Relaxed structures from a DFT study of C substituting for Si at the coincidence interface of tetragonal MoSi2(110) with O-terminated α-quartz SiO2(0001)

They can include metastable forms and reference structures, such as a clean host or a free molecule. Learned potentials proposed many of the starting structures, and made any amorphous part.

A slab (Mo47O84Si129, net moment 1.5 μB), relaxed in r2SCAN with the first 48 atoms held:
260
Lattice="13.5521 0 0 6.7438 11.755 0 0 0 35.76" pbc="T T F"
Si 11.735 5.017 15.068
Si 16.52 6.663 15.313
Si 7.005 3.799 15.428
Si 12.997 10.16 15.391
Si 10.858 0.272 15.528
Si 2.146 1.629 15.549
O 11.549 3.495 15.582
Si 7.978 8.313 15.636
O 16.354 5.294 16.173
O 13.618 8.91 16.209
O 2.365 0.235 16.319
O 11.591 6.006 16.345
O 16.378 7.924 16.29
O 7.434 2.557 16.372
O 6.739 5.064 16.422
O 17.234 10.795 16.534
O 12.468 11.173 16.567
O 11.331 1.356 16.683
O 1.94 2.75 16.739
O 8.478 7.139 16.692
O 7.2 9.367 16.652
Si 11.523 3.014 17.177
Si 16.282 5.297 17.862
Si 13.972 9.064 17.891
Si 16.12 10.508 17.946
Si 11.7 5.409 17.984
Si 7.162 2.565 18.054
Si 7.144 5.148 18.103
Si 9.457 6.569 18.131
Si 7.121 10.484 18.069
Si 11.685 10.558 18.084
Mo 9.457 11.721 18.245
Si 2.705 2.8 18.276
Mo 13.926 4.008 18.313
Mo 7.139 7.89 18.349
Mo 16.287 7.909 18.286
Mo 18.447 11.67 18.331
Mo 7.171 0.005 18.384
Mo 4.936 3.928 18.43
Mo 9.439 3.941 18.351
Si 13.987 6.564 18.393
Mo 11.673 7.933 18.424
Si 9.317 1.348 18.528
Si 4.974 1.372 18.454
Si 4.962 6.47 18.463
Si 9.544 9.224 18.472
Si 18.451 9.164 18.571
Si 13.327 1.708 18.715
O 4.016 2.942 6.504
O 4.984 1.687 6.689
O 5.43 7.737 6.85
O 13.775 0.627 6.863
O 8.921 5.313 6.886
O 11.011 8.503 6.966
O 15.114 11.375 7.11
O 15.073 5.351 7.188
O 7.623 11.17 7.708
Si 4.432 2.478 7.996
O 8.366 6.205 8.112
O 17.595 9.544 8.064
O 11.451 7.614 8.237
O 15.633 4.368 8.334
Si 5.094 8.264 8.331
Si 9.086 4.777 8.403
O 16.236 9.176 8.428
Si 13.544 0.548 8.461
Si 10.579 8.975 8.452
Si 15.376 10.635 8.485
Si 14.601 5.572 8.723
O 5.465 3.342 8.871
O 3.416 1.699 8.966
O 8.159 3.586 8.963
O 9.077 8.891 8.962
O 12.119 0.214 9.08
O 10.514 4.703 9.113
O 6.397 8.837 9.105
O 13.121 5.207 9.18
O 11.346 10.197 9.181
O 4.346 7.209 9.312
O 14.043 10.125 9.266
O 14.308 1.576 9.437
O 16.226 11.61 9.482
O 15.196 6.77 9.616
Si 6.767 3.546 9.796
Si 7.782 8.754 9.907
Si 11.769 5.09 10.046
Si 2.24 1.771 10.06
Si 12.687 10.22 10.106
Si 10.923 0.047 10.152
Si 16.657 7.014 10.31
O 6.631 4.957 10.57
O 7.828 7.362 10.732
O 6.85 2.324 10.844
O 2.299 3.209 10.776
O 11.477 6.48 10.827
O 7.868 10 10.946
O 10.85 1.416 11.002
O 12.666 11.58 10.989
O 2.451 0.578 11.141
O 11.971 3.874 11.103
O 3.408 5.647 11.136
O 12.578 8.935 11.085
O 17.999 10.537 11.127
O 16.549 8.273 11.332
Si 7.287 6.073 11.529
Si 6.498 1.088 11.807
Si 2.72 4.363 11.815
Si 12.04 7.619 11.83
Si 11.323 2.637 11.919
Si 8.499 11.105 11.93
Si 17.296 9.47 12.122
O 8.595 5.43 12.245
O 14.878 4.823 12.499
O 7.881 0.682 12.563
O 6.133 6.498 12.576
O 13.293 7.012 12.643
O 10.002 3.186 12.689
O 3.798 3.755 12.845
O 10.804 8.069 12.796
O 7.251 11.658 12.805
O 5.361 1.561 12.872
O 12.452 2.073 12.941
O 9.65 10.467 12.882
O 16.197 10.28 13.005
O 18.443 8.817 13.078
Si 9.337 4.508 13.334
Si 14.187 5.937 13.437
Si 15.329 11.479 13.646
Si 13.248 0.925 13.744
Si 4.568 2.669 13.742
Si 5.538 7.472 13.714
Si 10.365 9.304 13.742
O 10.548 5.352 14.018
O 15.358 6.733 14.196
O 8.23 4.089 14.431
O 13.206 5.15 14.446
O 11.714 9.812 14.477
O 14.146 10.862 14.54
O 12.171 0.048 14.615
O 9.581 0.608 14.608
O 4.425 6.692 14.582
O 6.829 7.839 14.637
O 14.325 1.653 14.709
O 3.458 1.943 14.671
O 5.637 3.469 14.653
O 9.279 8.839 14.869
Mo 1.567 1.972 20.506
Si 8.339 3.292 20.514
Si 12.815 3.396 20.531
Si 6.066 4.568 20.543
Si 10.572 4.593 20.459
Si 15.079 4.618 20.505
Si 10.583 7.221 20.543
Si 15.123 7.237 20.526
Si 8.28 8.501 20.546
Si 12.829 8.548 20.52
Si 8.317 11.128 20.502
Si 12.837 11.111 20.513
Si 17.316 11.126 20.498
Si 8.299 0.643 20.617
Si 3.797 0.655 20.556
Mo 6.054 1.976 20.627
Mo 10.6 1.961 20.599
Si 3.816 3.319 20.577
Mo 3.804 5.921 20.624
Mo 8.316 5.919 20.554
Mo 12.84 5.935 20.571
Si 6.076 7.205 20.587
Si 17.304 8.511 20.63
Mo 6.065 9.818 20.626
Mo 10.553 9.837 20.636
Mo 15.095 9.821 20.622
Si 12.839 0.566 20.679
Mo 2.671 0.045 22.836
Si 4.949 1.335 22.811
Si 9.48 1.346 22.813
Si 13.991 1.354 22.823
Si 2.667 2.641 22.805
Si 7.188 2.631 22.833
Si 11.71 2.648 22.834
Mo 4.932 3.943 22.849
Mo 9.455 3.947 22.806
Mo 13.972 3.939 22.802
Si 7.201 5.253 22.807
Si 11.711 5.262 22.798
Si 16.226 5.257 22.841
Si 4.917 6.546 22.824
Si 9.427 6.542 22.785
Si 13.953 6.564 22.785
Mo 11.696 7.87 22.822
Si 9.438 9.174 22.809
Si 13.968 9.183 22.799
Si 18.488 9.172 22.843
Si 11.7 10.482 22.838
Si 16.202 10.469 22.811
Mo 7.206 0.03 22.863
Mo 11.73 0.023 22.851
Mo 7.178 7.863 22.854
Mo 16.222 7.864 22.863
Si 7.177 10.462 22.851
Si 8.33 3.299 25.036
Mo 12.852 5.919 25.039
Si 3.788 0.66 25.072
Si 8.329 0.686 25.121
Si 12.834 0.691 25.091
Mo 1.556 1.997 25.075
Mo 6.051 1.977 25.111
Mo 10.598 1.993 25.075
Si 3.815 3.298 25.144
Si 6.042 4.57 25.108
Si 10.59 4.599 25.07
Si 15.088 4.606 25.088
Mo 3.796 5.891 25.096
Mo 8.322 5.89 25.078
Si 6.052 7.193 25.134
Si 10.586 7.215 25.055
Si 15.093 7.241 25.072
Si 8.309 8.482 25.093
Si 12.817 8.522 25.063
Si 17.369 8.523 25.12
Mo 6.037 9.812 25.125
Mo 10.556 9.826 25.064
Mo 15.085 9.839 25.099
Si 8.293 11.122 25.104
Si 12.832 11.142 25.146
Si 17.361 11.134 25.091
Si 12.811 3.315 25.172
Si 13.873 1.562 27.221
Mo 9.473 3.95 27.236
Mo 11.7 7.865 27.203
Mo 7.226 0.063 27.34
Mo 11.777 0.055 27.319
Si 4.887 1.175 27.342
Si 2.675 2.455 27.325
Si 7.255 2.649 27.266
Mo 14.005 4.034 27.298
Si 7.154 5.18 27.333
Si 16.189 5.485 27.35
Si 9.517 6.579 27.325
Si 13.908 6.62 27.319
Mo 7.166 7.78 27.291
Mo 16.24 7.992 27.276
Si 9.48 9.134 27.32
Si 13.906 9.24 27.332
Si 16.241 10.644 27.295
Mo 9.328 11.725 27.289
Si 9.564 1.38 27.358
Mo 4.92 3.863 27.395
Si 11.784 5.277 27.363
Si 4.905 6.515 27.45
Si 7.199 10.239 27.377
Si 11.604 10.42 27.363
Mo 18.438 9.159 27.643
Mo 11.646 2.753 27.993
Si 0.443 0.118 29.04
Si 2.571 3.939 29.045
Si 6.015 2.092 29.166
Si 8.504 5.602 29.242
Si 15.422 9.502 29.217
Si 10.384 4.106 29.591

A slab (CMo47O84Si128, net moment 1.7 μB), relaxed in r2SCAN with the first 48 atoms held:
260
Lattice="13.5521 0 0 6.7438 11.755 0 0 0 35.76" pbc="T T F"
Si 11.735 5.017 15.068
Si 16.52 6.663 15.313
Si 7.005 3.799 15.428
Si 12.997 10.16 15.391
Si 10.858 0.272 15.528
Si 2.146 1.629 15.549
O 11.549 3.495 15.582
Si 7.978 8.313 15.636
O 16.354 5.294 16.173
O 13.618 8.91 16.209
O 2.365 0.235 16.319
O 11.591 6.006 16.345
O 16.378 7.924 16.29
O 7.434 2.557 16.372
O 6.739 5.064 16.422
O 17.234 10.795 16.534
O 12.468 11.173 16.567
O 11.331 1.356 16.683
O 1.94 2.75 16.739
O 8.478 7.139 16.692
O 7.2 9.367 16.652
Si 11.523 3.014 17.177
Si 16.282 5.297 17.862
Si 13.972 9.064 17.891
Si 16.12 10.508 17.946
Si 11.7 5.409 17.984
Si 7.162 2.565 18.054
Si 7.144 5.148 18.103
Si 9.457 6.569 18.131
Si 7.121 10.484 18.069
Si 11.685 10.558 18.084
Mo 9.457 11.721 18.245
Si 2.705 2.8 18.276
Mo 13.926 4.008 18.313
Mo 7.139 7.89 18.349
Mo 16.287 7.909 18.286
Mo 18.447 11.67 18.331
Mo 7.171 0.005 18.384
Mo 4.936 3.928 18.43
Mo 9.439 3.941 18.351
Si 13.987 6.564 18.393
Mo 11.673 7.933 18.424
Si 9.317 1.348 18.528
Si 4.974 1.372 18.454
Si 4.962 6.47 18.463
Si 9.544 9.224 18.472
Si 18.451 9.164 18.571
Si 13.327 1.708 18.715
O 4.018 2.94 6.503
O 4.985 1.685 6.69
O 5.433 7.738 6.85
O 13.778 0.623 6.863
O 8.921 5.309 6.885
O 11.012 8.505 6.966
O 15.115 11.375 7.11
O 15.073 5.351 7.188
O 7.627 11.168 7.711
Si 4.433 2.478 7.996
O 8.367 6.204 8.11
O 17.595 9.543 8.064
O 11.451 7.614 8.237
O 15.633 4.368 8.334
Si 5.094 8.264 8.332
Si 9.086 4.777 8.402
O 16.236 9.175 8.429
Si 13.546 0.546 8.461
Si 10.579 8.975 8.452
Si 15.377 10.635 8.485
Si 14.601 5.572 8.723
O 5.466 3.342 8.871
O 3.417 1.701 8.966
O 8.161 3.586 8.965
O 9.076 8.891 8.96
O 12.12 0.212 9.079
O 10.515 4.704 9.112
O 6.396 8.836 9.108
O 13.121 5.208 9.18
O 11.345 10.196 9.183
O 4.346 7.208 9.311
O 14.043 10.125 9.266
O 14.307 1.578 9.436
O 16.227 11.609 9.482
O 15.196 6.769 9.617
Si 6.767 3.547 9.797
Si 7.782 8.753 9.907
Si 11.769 5.091 10.046
Si 2.239 1.772 10.06
Si 12.687 10.22 10.106
Si 10.924 0.047 10.151
Si 16.658 7.014 10.31
O 6.63 4.958 10.57
O 7.83 7.362 10.732
O 6.849 2.325 10.845
O 2.298 3.21 10.776
O 11.477 6.481 10.827
O 7.869 9.999 10.947
O 10.852 1.418 10.998
O 12.666 11.581 10.989
O 2.451 0.578 11.14
O 11.971 3.877 11.105
O 3.409 5.647 11.137
O 12.579 8.936 11.086
O 17.999 10.539 11.129
O 16.55 8.273 11.331
Si 7.288 6.073 11.529
Si 6.498 1.088 11.808
Si 2.72 4.363 11.815
Si 12.04 7.62 11.831
Si 11.324 2.638 11.919
Si 8.5 11.105 11.93
Si 17.297 9.47 12.122
O 8.595 5.429 12.245
O 14.879 4.823 12.501
O 7.882 0.681 12.562
O 6.134 6.499 12.576
O 13.292 7.012 12.643
O 10.002 3.185 12.689
O 3.799 3.754 12.844
O 10.804 8.069 12.796
O 7.252 11.659 12.805
O 5.362 1.56 12.874
O 12.452 2.073 12.941
O 9.651 10.469 12.881
O 16.197 10.279 13.005
O 18.444 8.818 13.079
Si 9.337 4.507 13.334
Si 14.187 5.938 13.437
Si 15.329 11.479 13.646
Si 13.248 0.925 13.744
Si 4.568 2.669 13.743
Si 5.539 7.471 13.714
Si 10.365 9.305 13.742
O 10.549 5.351 14.017
O 15.357 6.734 14.197
O 8.23 4.088 14.431
O 13.206 5.15 14.447
O 11.713 9.812 14.478
O 14.146 10.862 14.54
O 12.171 0.048 14.615
O 9.581 0.607 14.607
O 4.424 6.691 14.581
O 6.829 7.838 14.638
O 14.325 1.654 14.709
O 3.458 1.942 14.671
O 5.636 3.469 14.653
O 9.278 8.84 14.869
Mo 1.568 1.974 20.505
Si 8.336 3.29 20.51
Si 12.815 3.397 20.528
Si 6.067 4.569 20.543
Si 10.572 4.593 20.458
Si 15.083 4.621 20.495
Si 10.584 7.222 20.545
Si 15.124 7.238 20.526
Si 8.279 8.502 20.547
Si 12.827 8.547 20.524
Si 8.316 11.126 20.503
Si 12.836 11.11 20.518
Si 17.314 11.125 20.5
Si 8.297 0.641 20.617
Si 3.795 0.653 20.557
Mo 6.054 1.974 20.625
Mo 10.598 1.961 20.598
Si 3.817 3.318 20.575
Mo 3.806 5.923 20.62
Mo 8.318 5.92 20.553
Mo 12.841 5.935 20.57
Si 6.077 7.207 20.588
Si 17.305 8.514 20.632
Mo 6.064 9.819 20.631
Mo 10.551 9.835 20.64
Mo 15.092 9.82 20.623
Si 12.837 0.567 20.678
Mo 2.666 0.042 22.839
Si 4.948 1.33 22.807
Si 9.465 1.338 22.814
Si 13.996 1.354 22.819
Si 2.671 2.642 22.802
Si 7.189 2.627 22.833
Si 11.709 2.649 22.824
Mo 4.934 3.945 22.839
Mo 13.975 3.944 22.797
Mo 9.455 3.95 22.8
Si 7.203 5.252 22.805
Si 11.717 5.268 22.794
Si 16.233 5.261 22.831
Si 9.429 6.546 22.783
Si 4.922 6.55 22.822
Si 13.955 6.569 22.781
Mo 11.697 7.863 22.831
Si 9.436 9.171 22.819
Si 13.964 9.181 22.806
Si 11.694 10.475 22.846
Si 16.199 10.469 22.82
Mo 7.203 0.026 22.868
Mo 11.73 0.027 22.851
Mo 7.18 7.863 22.863
Mo 16.224 7.864 22.859
Si 18.488 9.178 22.853
Si 7.174 10.462 22.864
Mo 10.578 2.001 25.022
Si 8.342 3.275 25.043
Si 10.59 4.586 25.021
Si 3.776 0.644 25.066
Si 12.834 0.711 25.081
Mo 1.567 1.999 25.073
Mo 6.034 1.969 25.089
Si 3.821 3.295 25.143
Si 12.855 3.321 25.095
Si 6.054 4.56 25.096
Si 15.121 4.62 25.061
Mo 3.808 5.899 25.084
Mo 8.336 5.866 25.085
Mo 12.872 5.914 25.072
Si 6.062 7.199 25.133
Si 10.591 7.209 25.078
Si 15.106 7.244 25.063
Si 8.298 8.476 25.114
Si 12.81 8.514 25.095
Si 17.377 8.549 25.122
Mo 6.024 9.833 25.148
Mo 10.54 9.809 25.076
Mo 15.071 9.817 25.095
Si 8.281 11.121 25.125
Si 12.815 11.125 25.145
Si 17.343 11.167 25.095
Si 8.307 0.678 25.186
Si 13.892 1.554 27.208
Si 7.315 2.608 27.197
Mo 9.591 3.833 27.221
Si 11.66 5.26 27.224
Si 16.2 10.817 27.218
Mo 11.698 0.229 27.272
Si 4.852 1.224 27.277
C 10.647 2.048 27.323
Mo 14.03 4.036 27.286
Si 7.15 5.167 27.298
Si 9.487 6.573 27.341
Mo 7.163 7.751 27.299
Mo 11.717 7.827 27.263
Mo 16.264 8.027 27.265
Si 9.475 9.115 27.349
Mo 9.326 11.718 27.293
Mo 7.094 0.02 27.392
Si 2.683 2.456 27.367
Mo 4.977 3.828 27.372
Si 16.269 5.501 27.366
Si 4.914 6.596 27.388
Si 13.981 6.637 27.4
Si 13.944 9.216 27.355
Si 7.174 10.238 27.419
Si 11.611 10.415 27.358
Mo 18.381 9.268 27.745
Mo 12.045 3.083 28.45
Si 0.244 0.163 29.063
Si 6.133 1.983 29.099
Si 2.705 3.973 29.073
Si 8.582 5.383 29.16
Si 15.586 9.615 29.181
Si 12.878 5.462 29.255
